DFT results

1. Si at the Σ3 (111)[1-10] symmetric tilt grain boundary in bcc Mo, one solute atom per 0.69 nm²: DFT (r2SCAN) (remark: not checked against measurements) free-surface segregation energy from a substitutional site in bulk Mo (negative if bound) (solute left where the cleavage finds it) -0.68 eV